* OH-terminated amorphous HfO2 (6.7 OH nm⁻²), reaction O-H* + Hf(NO3)4 → O-Hf(NO3)3* + HNO3 at a full inhibitor layer of acetylacetone (enol) (bound by Hacac + OH* → C5H7O2* + H2O; 3.3 per nm²), cell footprint 1.19 nm², gas pressure set to 10 Pa: transition-state theory on r2SCAN+rVV10 (remark: not checked against measurements; from a constrained structure, not a true saddle; one patch of a glass that a learned potential made; the inhibitors move aside, over an unknown barrier; the top is only an upper limit; the top may be a constrained point on the way into the layer; with estimated vibrations) base-10 logarithm of the Arrhenius A factor for reaction from the adsorbed precursor state in s⁻¹ at 250 °C 10.3
* bare Ru(0001) versus β-Si3N4(0001) with 6.0 OH and 6.0 NH per nm², initial uptake of tris(acetylacetonato)ruthenium with no inhibitor, precursor at 10 Pa: transition-state theory on r2SCAN+rVV10 (no better than guessing on published processes) (remark: this method missed its lab check on sticking probabilities; first steps on ideal surfaces, not a film's selectivity; the slab has a lower form; this approach missed its lab check on selectivity; uptake on Ru(0001) may be too high; uptake on hydroxylated Si3N4 may be too high) log10 of the uptake rate on Ru(0001) over that on hydroxylated Si3N4 at 150 °C 9.7, log10 of the uptake rate on Ru(0001) over that on hydroxylated Si3N4 at 250 °C 9.4, log10 of the uptake rate on Ru(0001) over that on hydroxylated Si3N4 at 350 °C 9.1
* amorphous WO3 with 4.1 OH per nm² (a model of tungsten's native oxide), carrying the product of MoF6 → MoF5* + F*, reaction MoF5* + H2 → MoHF4* + HF, cell footprint 1.46 nm², gas pressure set to 10 Pa: transition-state theory on r2SCAN+rVV10 (remark: not checked against measurements; a higher saddle may lie on the way; an unconfirmed saddle; one patch of a glass that a learned potential made; the precursor's own reaction is doubtful) activation energy for reaction out of the adsorbed state from the Arrhenius equation at 250 °C 1.59 eV, base-10 logarithm of the Arrhenius A factor for reaction from the adsorbed precursor state in s⁻¹ at 250 °C 10.6, log10(k/s⁻¹) from the adsorbed state at 250 °C -4.8, log10 γ (γ = reaction probability per collision) at 250 °C -17.9
* Ru(0001) precovered with one monolayer of H in threefold fcc hollows, reaction Hf(MeCp)2Me(OMe) → C14H19HfO* + H* (by C-H scission; Hf(MeCp)2Me(OMe) = methoxo(methyl)bis(methylcyclopentadienyl)hafnium), A = 1.01 nm² per cell: r2SCAN+rVV10 (remark: this method missed its lab check on barriers; crowded by its periodic images) activation energy from the adsorbed state 1.62 eV
* bare Cu(111) slab, reaction HfCp(OMe)3 → Hf(C5H5)(OMe)2* + OMe* (HfCp(OMe)3 = (cyclopentadienyl)trimethoxohafnium) at a full inhibitor layer of acetylacetone (enol) (bound by Hacac → C5H7O2* + ½ H2; 2.7 per nm²), cell footprint 1.48 nm², gas pressure set to 10 Pa: transition-state theory on rev-vdW-DF2//r2SCAN+rVV10 (remark: not checked against measurements; a product has no bond to the surface, and might desorb; an unconfirmed saddle; the inhibitors move aside, over an unknown barrier; with estimated vibrations) common logarithm of the rate coefficient for the reverse process (per second) at 250 °C 5.6
* amorphous SiO2 with 4.1 OH per nm², reaction O-H* + Ru(EtCp)2 → O-Ru(EtCp)* + EtCpH (Ru(EtCp)2 = bis(ethylcyclopentadienyl)ruthenium) at a full inhibitor layer of octylphosphonic acid (bound by OctPO3H2 + OH* → PC8H18O3* + H2O; 4.1 per nm²), less one molecule per cell,, 1.45 nm² cell: r2SCAN+rVV10 (remark: not checked against measurements; one patch of a glass that a learned potential made; the reference layer relaxed to a lower form; the slab has a lower form) ΔE, separated reactants → adsorbed products 1.37 eV
* a-Si3N4 with an areal density of 4.3 per nm² for NH2 and 4.3 per nm² for NH, reaction Ru(tmm)(CO)3 → Ru(tmm)(CO)2* + CO (Ru(tmm)(CO)3 = tricarbonyl(trimethylenemethane)ruthenium) at a full inhibitor layer of octylphosphonic acid (bound by OctPO3H2 + NH2* → PC8H18O3* + NH3; 4.3 per nm²), less one molecule per cell,, A = 1.16 nm² per cell: ωB97M-V//r2SCAN+rVV10 (remark: not checked against measurements; a lower path may exist; a structure isn't fully relaxed; energies may be too low, as the slab itself rearranged; from a constrained structure, not a true saddle; its edge-sharing tetrahedra may be unusually reactive; one patch of a glass that a learned potential made; the reference layer relaxed to a lower form; the slab has a lower form) apparent activation energy relative to the separated reactants 5.78 eV, activation energy from the adsorbed state 6.56 eV, inhibitor-induced shift in transition-state energy (inhibited minus uninhibited surface, each at its best site) 4.93 eV
* bare (100) face of TiN, Mo(CO)6 adsorbed on a full inhibitor layer of ethanol (bound by EtOH → C2H5O* + ½ H2; 6.7 per nm²), less one molecule per cell,, A = 1.78 nm² per cell: transition-state theory on r2SCAN+rVV10 (remark: not checked against measurements; with estimated vibrations) Arrhenius desorption activation energy of the intact molecule at 250 °C 0.45 eV, log10 of the desorption prefactor of the molecularly adsorbed species in s⁻¹ at 250 °C 16.4, log10(k_des/s⁻¹) for molecular desorption at 150 °C 11.0, log10(k_des/s⁻¹) for molecular desorption at 250 °C 12.1, log10(k_des/s⁻¹) for molecular desorption at 350 °C 12.7